mono-H-terminated Si(100)-(2×1) (one H bonded to each dimer atom), etch step (*Si)SiF3 + H2O(g) → *SiH + SiF3(OH)(g) (H2O breaking the last Si-Si back bond; once the site has reacted with 2 HF), simulation cell with a 1.18 nm² cross-section parallel to the surface | r2SCAN+rVV10 (remark: not checked against measurements) | energy of adsorption before the reaction step (negative if bound) -0.26 eV | net reaction energy including product desorption, relative to the separated reactants -1.13 eV | energy of reaction from the isolated reactants to the adsorbed products, without desorption -1.51 eV | desorption energy (E_des) of the gas-phase product 0.37 eV